1. La₃Pd₂In₃ [#189]: r2SCAN meta-GGA (remark: metallic, and in good metals electrons carry most of the heat) Pugh's ductility index (B/G) 2.80, longitudinal wave speed cL 3.59 km/s, vt 1.77 km/s, average acoustic velocity 1.98 km/s, Debye characteristic temperature 198 K, minimum lattice thermal conductivity 0.45 W/m·K
2. Pd₂Pt₄In₂B [#139]: r2SCAN meta-GGA (remark: metallic, and in good metals electrons carry most of the heat) Pugh's ductility index (B/G) 6.52, longitudinal wave speed cL 3.99 km/s, vt 1.42 km/s, average acoustic velocity 1.62 km/s, Debye characteristic temperature 194 K, minimum lattice thermal conductivity 0.62 W/m·K
3. Heusler ErPd₂In: r2SCAN meta-GGA (remark: metallic, and in good metals electrons carry most of the heat) Pugh's ductility index (B/G) 3.11, longitudinal wave speed cL 3.96 km/s, vt 1.88 km/s, average acoustic velocity 2.11 km/s, Debye characteristic temperature 237 K, minimum lattice thermal conductivity 0.61 W/m·K
4. ordered Hf₀.₅Ti₀.₅Au₂ [#123]: r2SCAN meta-GGA (remark: metallic, and in good metals electrons carry most of the heat) Pugh's ductility index (B/G) 3.51, longitudinal wave speed cL 3.75 km/s, vt 1.70 km/s, average acoustic velocity 1.92 km/s, Debye characteristic temperature 220 K, minimum lattice thermal conductivity 0.59 W/m·K